formula; symmetry; system; functional; remark; result
Y2NiN2; I4/mmm; (001) surface, 11.9 Å film; HSE06; doubtful: it includes the strain energy of another functional's geometry; surface energy per unit area 1.58 J/m2
Sr4Se3Te; I4/mmm; -; PBEsol; doubtful; conduction-band effective mass 0.36 m0
In7P5Sb2; P1; neutral phosphorus-on-antimony antisite defect (P_Sb) (site 1 of 2), 28-atom cell, chemical potentials of the pure elements; r2SCAN+rVV10+SOC; doubtful: it includes the strain energy of another functional's geometry; E_form -0.27 eV
CrMoCN; P-3m1; (11-20) surface, 4.1 Å film; SG4; -; DOS within ~0.2 eV of EF 0.781 states/eV per atom
BaMgGa3; I-4m2; -; PBEsol; -; frequency of the lowest Γ-point optical mode (negative values denote imaginary frequencies) 79.55 cm⁻¹
FeIr2Pd; R-3m; (11-20) surface, 8.1 Å film; HSE06; doubtful: it includes the strain energy of another functional's geometry; surface energy per unit area 2.45 J/m2
Al2BP2As; I-4m2; -; PBEsol; -; "orientationally averaged effective hole mass (harmonic average) 0.289 m0; arithmetic mean of the Voigt and Reuss shear moduli 53.43 GPa; E_Hill 135.5 GPa; C11 176.1 GPa; C12 36.11 GPa"
Ba4BiSe2; I41/amd; neutral bismuth self-interstitial (Bi_i), 28-atom cell, chemical potentials of the pure elements; PET-MAD-S 1.6 (machine-learned potential); -; E_form -2.22 eV